[r²SCAN with semicore states] amorphous 3:2:1 indium-gallium-zinc oxide, O atom (bonded to 2 In and 1 Ga at 1.85 to 2.19 Å), quenched structure 4, no defects (remark: such values missed their lab check; a learned potential made the glass): ¹⁷O quadrupole coupling constant (C_Q) = 4.53 MHz
[LC-ωPBE-D3(BJ)/SMD//B3LYP-D4] aqueous conversion of SiF3(NHSiF3) and H3PO4 into SiF3(NH2) and SiF3(OP(O)(OH)2), 1 M in pure H2O, no dissociation, no explicit solvent waters (remark: checked against only a few measurements): ΔG_rxn at 25 °C = -27.1 kJ mol⁻¹
[r²SCAN on r²SCAN+rVV10 geometries] unsupported (001) nanosheet comprising 6 cationic layers of m-Hf0.5Zr0.5O2 (P21/c), 2×1 cell with Hf and Zr in alternating planes, unpassivated surfaces, 2 Lu replacing Hf and 1 O vacancy per 53-Å² cell, dopants centrally placed (remark: not checked against measurements): Lu substitution energy, bixbyite-structure Lu2O3 consumed and monoclinic HfO2 produced = 0.583 eV per Lu
[PBEsol ΔSCF on r²SCAN+rVV10 geometries] hydroxylated m-HfO2(-111) with terminal and bridging OH coverages of 2.3 and 2.3 nm⁻², surface Hf atom (bonded to 6 O, and to O of the adsorbate; 1.6 Å below the adsorbate-free surface's top heavy atom) beside the adsorbed product of the step O-H* + O-Zr(OH)3* → (O)2Zr(OH)2* + H2O (earlier: ZrCl4 binds at O-H and loses Cl as HCl, then H2O replaces the grafted group's Cl with OH, releasing HCl (three times)), surface coverage 0.76 nm⁻² (remark: its lab check passed, but had no case like this; its calibration, in a metal, may not carry over; the product may have lower forms; less sure for a transition metal in a compound): BE(Hf 4f7/2) relative to E_vac of the surface prior to adsorption (single-line experimental calibration) = 21.22 eV
[harmonic transition-state theory on rev-vdW-DF2] reaction Rh(hfac)(CO)2* + H* → Rh(CO)2* + Hhfac* on Rh(111) precovered with 7.6 H per nm², 1.57 nm² cell, Hhfac: hexafluoroacetylacetone (enol), hfac: hexafluoroacetylacetonate (remark: this method missed its lab check on clean surfaces' barriers; the barrier may be too low, as DFT didn't follow the whole path; DFT didn't follow the whole path; may be too fast, as any rise to the separated fragments isn't counted): 200 °C forward rate constant per site at unit coverages, log10(k/s⁻¹) = 1.0, 300 °C forward rate constant per site at unit coverages, log10(k/s⁻¹) = 3.2, 400 °C forward rate constant per site at unit coverages, log10(k/s⁻¹) = 4.8
[r²SCAN+rVV10 on rescaled r²SCAN geometries] hexagonal TaN in P-62m, No. 189, bromine at an interstitial site (Br_i), Br pushes one N aside and takes its lattice position, HBr/H2 atmosphere at 1 bar of each gas, barring compound formation (remark: not checked against measurements; the small cell strains the interstitial, raising its energy): common logarithm of the equilibrium Br-to-host atom ratio in solid solution at 100 °C = -134.0, common logarithm of the equilibrium Br-to-host atom ratio in solid solution at 400 °C = -76.9, common logarithm of the equilibrium Br-to-host atom ratio in solid solution at 800 °C = -50.3
[optB86b-vdW on r²SCAN geometries] tetragonal Ti2CN in I41/amd, No. 141, vacancy-mediated lithium diffusion, ordered-alloy cell, substitutional defect at Ti as a complex with a Ti monovacancy (remark: the same calculation in r2SCAN missed its lab check): activation energy of diffusion at a fixed vacancy concentration = 3.89 eV
[r²SCAN+rVV10] amorphous Al2O3, one triplet O2 molecule, at one cell's bottleneck, in a ring of 5 Al and 5 O atoms, centred 1.92 Å from the nearest atom of the undisturbed glass, closest contact O to Al 2.14 Å, at the transition state (remark: a learned potential made the glass; the search can miss sites where the gas takes an electron or reacts; for the intact gas, which may also react with the glass; the gas is partly an ion, which semilocal DFT favours; some of the gas's spin passes to the glass; a lower path may be missing): total Bader charge of the molecule = -0.54 e, molecular spin moment ratio μ_mol/μ_free = 0.77, molecular bond length = 1.277 Å, maximum atomic displacement of the glass = 0.42 Å, strain energy of the glass network = 1.23 eV
[TASK] interstitial hydrogen near the interface between HfSiO4 and Si(001), 0.2 Å into the amorphous HfSiO4 from interface 1, the upper (001) face of Si against HfSiO4, bonded to 1 Hf + 1 Si at charge +1, bonded to 1 Si at charge -1 (remark: one site in one model; one charge is only metastable; includes a wider rearrangement of the stack; its rebonding leaves an atom further out short of a bond; not converged with the cell's size; the same calculation in HSE06 missed its lab check): thermodynamic transition level ε(+1/0) relative to the Si valence band maximum = 1.68 eV
[r2SCAN] amorphous form of In2O3, H atom (of a hydroxyl; nearest O at 0.980 and 1.86 Å; its O has In at 2.22 Å (which has 5 O), In at 2.30 Å (6 O), In at 2.38 Å (6 O)) at interstitial H (charge +1; as a hydroxyl; nearest metals In at 2.4 Å, In at 2.6 Å, In at 2.7 Å, In at 2.9 Å and In at 3.0 Å) (remark: such values missed their lab check, which had only other elements; a learned potential made the glass): ²H quadrupolar coupling constant (C_Q) = 0.251 MHz, asymmetry parameter η of the electric field gradient tensor = 0.01
[PBEsol ΔSCF on r²SCAN+rVV10 geometries] p(2×2) asymmetric-dimer reconstruction of clean Ge(100), C atom (in C4H10Al; bonded to 2 H, C and Al; one of 2 alike) of reacted AlEt3 (split into C4H10Al (on Ge) and C2H5 (on Ge)), surface coverage 0.78 nm⁻² (remark: not checked against measurements; other products may be lower): C 1s binding energy shift relative to C bonded to 2 H, C and Al in gas-phase triethylaluminum = -1.05 eV
[r²SCAN+rVV10] amorphous GeSe2, one H2 molecule, at one cell's bottleneck, in a ring of 11 Ge and 11 Se atoms, centred 2.54 Å from the nearest atom of the undisturbed glass, closest contact H to Se 2.60 Å, at the transition state (remark: a learned potential made the glass): total Bader charge of the molecule = -0.03 e, molecular bond length = 0.747 Å, maximum atomic displacement of the glass = 0.29 Å, strain energy of the glass network = 0.07 eV
[r²SCAN with a full core hole] amorphous In-Zn mixed oxide with a molar In-to-Zn ratio of 1:3, O atom (neighbours Zn at 1.92 Å (which has 4 O), Zn at 1.95 Å (3 O), Zn at 1.98 Å (4 O), Zn at 2.05 Å (4 O); 2.71 Å from the defect) at an O vacancy (charge 0; the missing O was bonded to 1 In and 3 Zn; nearest metals Zn at 1.5 Å, Zn at 1.5 Å, In at 2.1 Å, Zn at 2.5 Å and Zn at 3.0 Å), 1 eV broadening, energies calibrated against the measured ZnO peak (remark: not checked against measurements; a learned potential made the glass; it may ionize in a larger cell): X-ray absorption cross-section σ at O K-edge peak 1 of 2 = 0.95 Mb, σ_peak (O K-edge, 2nd of 2 peaks) = 0.93 Mb
[ωB97M-V/SMD//B3LYP-D4] the aqueous cleavage of the Si-O bond of Si(CH3)2(OH)-OSi(OH)3 (a cluster model of a low-k organosilicate) by HF with H3PO4, 3 further explicit waters, etchant at 1 mol/L, its parts already together, associative path (remark: this method missed its lab check): free energy of the pre-reaction complex with respect to the isolated reactants at 25 °C = 15.3 kJ mol⁻¹, Gibbs free energy of the first transition state (Si-F bond formation and 3 H transfers) relative to the separated reactants at 25 °C = 82.6 kJ mol⁻¹, Gibbs free energy at 25 °C of adduct intermediate Int1 referenced to the infinitely separated reactants = 51.6 kJ mol⁻¹, ΔG(separated reactants → adduct Int2) at 25 °C = 71.6 kJ mol⁻¹, free energy of the product complex with respect to the isolated reactants at 25 °C = -0.9 kJ mol⁻¹
[HISS] interstitial carbon near the 4H-SiC(11-20)/SiO2 interface, in amorphous SiO2, 4.6 Å from interface 2, coordinated by 1 O and 1 Si in charge state +2 and by 1 O and 2 Si in charge state -2 (remark: one site in one model; shallow levels aren't counted; includes a wider rearrangement of the stack; its rebonding leaves an atom further out short of a bond): stable charge state at the VBM of 4H-SiC = 2 e, equilibrium charge state at EF = EC in 4H-SiC = -1 e
[ωB97M-V//r²SCAN+rVV10] bare rutile TiO2(110), ligand transfer O* + BF3 → O-BF2* + F*, which hands F to a top Ti atom (originally bonded to 5 O), 1.15 nm² cell (remark: not checked against measurements; sensitive to the slab's thickness): adsorption energy of the unreacted molecule (negative = exothermic) = -1.05 eV, reaction energy with the separated reactants as the zero of energy = -1.58 eV, reaction energy ΔE = E(product) − E(separated reactants), most favorable site found = -1.63 eV
[HSE06] N_O point defect close to the interface of amorphous HfO2 on amorphous InGa3Zn2O8, interface 1, depth 0.1 Å into a-InGa3Zn2O8, CN(Hf) = 2, CN(In) = 1 (remark: one site in one model; this method missed its lab check): isotropic N-14 hyperfine coupling constant of the atom with the largest spin density, charge state +4 = 31.5 MHz
[HSE06 ΔSCF] SiO2/Si(001) interface at a compressive biaxial strain of 1.5%, O atom (bonded to 2 Si at 1.61 to 1.67 Å with an angle of 135°; 3.3 Å from the defect's centre; 0.8 Å into the amorphous SiO2 from the interface) at a Si dangling bond (backed by three Si) (charge -1; 0.5 Å into the Si from the interface) in a stack (remark: atoms' shifts narrowly missed their lab check; one small model of the interface): O 1s chemical shift relative to the same atom in the absence of the defect = -0.58 eV
[ωB97X-D3(BJ)] reactant complex of the gas-phase ligand exchange Ru(acac)2(CO)2 + Al(CH3)3 → Ru(acac)(CH3)(CO)2 + Al(acac)(CH3)2, singlet; acac: acetylacetonate: entropy change from the isolated reactants at 298 K and 1 bar = -205.7 J/(mol K), Hirshfeld fragment charge (first reactant) = 0.37 e
[r2SCAN] wurtzite BeO in P63mc, interstitial W, in the lowest form on its migration path (remark: a rival form or path lies close; the supercell may bias an open shell's anisotropy; not checked against measurements): algebraically smallest eigenvalue of Pij, the elastic dipole tensor, in the +2 charge state with EF at the valence-band edge (positive if the crystal expands) = 24.3 eV, intermediate principal value of the elastic dipole tensor (positive = expansive) for charge state +2, Fermi level at the VBM = 33.5 eV, largest principal elastic dipole component, q = +2, Fermi level referenced to and set at the VBM (positive sign for lattice dilation) = 37.2 eV
[PBEsol] diffusion of the pair of substitutional Sb and a vacancy on Si sites along the (101) twin boundary in MnP-type NiSi (remark: not checked against measurements): Em along [010] = 1.46 eV, Em along [-101] = 1.49 eV, lowest-direction migration energy relative to bulk = -0.12 eV, migration barrier in the easiest direction minus the bulk's, plus the segregation energy = -0.45 eV
[r²SCAN+rVV10] Cu(111) (clean), band of the C-C stretch of CH bonded to two C and Cu (mixed with the C-C stretch of CH bonded to two C; the lower in wavenumber of 2 such; one mode per cell) at the reacting site after the step RuCp2 → Ru(C5H5)* + C5H5*, 0.9 nm² supercell (remark: the product may have lower forms): average bond length for the stretching mode = 1.428 Å, Cartesian interatomic force constant along the bond = 26.1 eV/Å², proportion of the band due to the named motion = 37 %
[rev-vdW-DF2] O2 on Ir(111) with 1.9 hfac nm⁻² preadsorbed, 1.61 nm² cell, hfac: hexafluoroacetylacetonate: d(O_ads–Ir_surf), shortest = 1.98 Å, length of the O–O bond in the adsorbed state = 1.46 Å
[transition-state theory on r²SCAN+rVV10] amorphous As2Se3 network, one He atom (remark: not checked against measurements; a learned potential made the glass; uncertain by an order of magnitude or more; a real film may be far more permeable; in some cells a lower path may be missing, or the top is approximate, as no saddle converged): log10 permeability in mol/(m s Pa) at 25 °C (dilute-gas limit, median of 5 cells) = -21.9, log10 permeability in mol/(m s Pa) at 200 °C (dilute-gas limit, median of 5 cells) = -18.7, log10 permeability in mol/(m s Pa) at 400 °C (dilute-gas limit, median of 5 cells) = -16.9
[r²SCAN+rVV10] α-cristobalite SiO2(101) slab bearing 4.9 single silanols (≡Si-OH) per square nanometer of surface, band of the O-H stretch of OH bonded to Al and Hf (one mode per cell) at the reacting site after the step Hf-O-H* + AlMe3 → Hf-O-AlMe2* + CH4 (earlier: HfCl4 binds at O-H and loses Cl as HCl, then H2O replaces the grafted group's Cl with OH, releasing HCl (three times)), 1.6 nm² supercell (remark: not checked against measurements; the product may have lower forms): IR intensity per cell with the field normal to the surface = 26 km/mol
[r²SCAN-D4//ωB97X-D3(BJ)] gaseous ZrCl3(hmds), name: (bis(trimethylsilyl)amido)trichlorozirconium (remark: not checked against measurements): ionisation energy (vertical) = 8.82 eV, adiabatic ionization energy (AIE) = 8.41 eV, vertical electron affinity = 0.51 eV, AEA = 1.27 eV, anion VDE = 1.82 eV
[HSE06] wurtzite ZnO:Na (8.33% of cation sites) with compensating O vacancies (4.17% of O sites), fully relaxed Zn44Na4O46 supercell, one special quasi-random structure (remark: not checked against measurements): static k value perpendicular to the c-axis at fixed strain = 7.86, static dielectric constant along c at fixed strain = 8.61
[PBEsol on r²SCAN geometries] single interstitial Zr atom in a-Si3N4, cell average, taking the minimum-energy configuration from each cell (remark: not checked against measurements; a learned potential made the glass; the guest binds to a flaw of the glass in some cells): (2+/0) thermodynamic transition level above the valence band edge = 1.19 eV
[r²SCAN on HSE06 geometries] AlN, native nitrogen interstitial paired with boron replacing aluminum (N_i–B_Al), charge +2, spin 1/2, about Cs symmetry, nucleus: N with 2 N at 1.40 to 1.41 Å and 1 B at 1.45 Å, part of the defect and with the most spin (remark: in a test radical the isotropic part was over 25% off the all-electron value): ¹⁴N isotropic hyperfine coupling constant = 52.7 MHz, dipolar hyperfine coupling T of ¹⁴N (A∥ = A_iso + 2T) = 34.9 MHz
[r²SCAN+rVV10 on rev-vdW-DF2 geometries] uncoated GaN(10-10) substrate, ordered monolayer of the carboxylic acid C5H10O2 (R-COOH → RCOO* + H*, R = butyl, H* on a surface anion), packing density 2.43 molecules/nm², 2 per supercell (remark: this kind of calculation missed its lab check; such changes were mostly too negative): ΔΦ (vacuum level shift, no band bending) = -1.36 eV
[BEEF-vdW on rev-vdW-DF2 geometries] unmodified gold (111), ordered monolayer of the thiol C11H22S (R-SH → RS* + ½ H2, R = undec-10-enyl), packing density 4.58 molecules/nm², 1 per supercell (remark: not checked against measurements; without the herringbone reconstruction): work function of the bare surface = 5.34 eV
[PBEsol + harmonic transition-state theory on rescaled r²SCAN geometries and vibrations] hexagonal VSi2 in P6222, No. 180, diffusion of interstitial oxygen, fastest diffusion direction, in the (001) plane, p(H2O) = p(H2) = 1 bar, assuming a dilute solution and no compound formation (remark: not checked against measurements; a lower path may have been missed): log₁₀[Φ/(atoms m⁻¹ s⁻¹)] at 100 °C = -19.2, log₁₀[Φ/(atoms m⁻¹ s⁻¹)] at 400 °C = -1.9, log₁₀[Φ/(atoms m⁻¹ s⁻¹)] at 800 °C = 6.3